Ag(100)|NiO|NiO at −0.3% strain
functional: VASP (PBE+U)
work function W: 3.51 eV
ordering energy: 44.7 meV
interfacial separation energy: 0.431 J/m²

Au(100)|MgO|NiO at +2% strain
functional: VASP (PBE+U)
work function W: 4.31 eV
ordering energy: 39.7 meV
interfacial separation energy: 0.386 J/m²

NiO/NiO/NiO/Pd(100) under 2% tensile strain
functional: PBE+U
work function W: 3.90 eV
ordering energy: 89.9 meV
stress in the film: -15.0 N/m
interfacial separation energy: 0.849 J/m²

Ag(100)|MgO|MgO|NiO at −0.2% strain
functional: VASP (PBE+U)
work function W: 3.67 eV
ordering energy: 48.0 meV
interfacial separation energy: 0.398 J/m²

Pt/Co3/Pd1/Ag1 at −0.5% strain
functional: Quantum ESPRESSO (ultrasoft)
work function W: 4.69 eV
W_sep of the cap: 4.14 J/m²

Os/Co2/Ag1 at +0.5% strain
functional: Quantum ESPRESSO (ultrasoft)
work function W: 4.56 eV

Ag(100)/MnO/MnO heterostructure
functional: VASP (PBE+U)
work function W: 4.07 eV
ordering energy: -19.5 meV
stress in the film: -7.03 N/m
interfacial separation energy: 0.860 J/m²

Pd(100)|MgO|NiO|MgO at −0.7% strain
functional: VASP (PBE+U)
work function W: 3.49 eV
ordering energy: 80.6 meV
stress in the film: -22.9 N/m
interfacial separation energy: 0.678 J/m²

Ru/Co2/Re1/Ag1 stack under +1% strain
functional: spin-polarised PBEsol
work function W: 4.85 eV
W_sep of the cap: 6.62 J/m²

Mo(100)/MnO/MnO heterostructure
functional: VASP (PBE+U)
work function W: 2.83 eV
ordering energy: -16.3 meV
stress in the film: 0.0563 N/m
interfacial separation energy: 2.53 J/m²

Mo(100)/MgO/MnO/MgO under 0.3% compressive strain
functional: our DFT code (r2SCAN)
work function W: 2.09 eV
ordering energy: 63.9 meV
stress in the film: 6.54 N/m
interfacial separation energy: 2.53 J/m²

Ir/Ni1/Co2/Cu1/Au1 multilayer under −1% strain
functional: spin-polarised PBEsol
work function W: 4.96 eV

Pt/Co3/Rh1/Zn1 at −2% strain
functional: spin-polarised PBEsol
work function W: 4.54 eV
W_sep of the cap: 4.89 J/m²

Ag(100)|MgO|MnO at +1.5% strain
functional: our DFT code (PBE)
work function W: 3.16 eV
ordering energy: 0.193 meV
stress in the film: 1.43 N/m
interfacial separation energy: 0.603 J/m²

2% tensile-strained NiO/MgO/Pt(100) heterostructure
functional: our DFT code (PBE)
work function W: 4.48 eV
ordering energy: 70.0 meV
stress in the film: -2.41 N/m
interfacial separation energy: 0.900 J/m²

Ir/Co2/Re1/Ag2 stack under +0.5% strain
functional: Quantum ESPRESSO (ultrasoft)
work function W: 4.72 eV
W_sep of the cap: 6.13 J/m²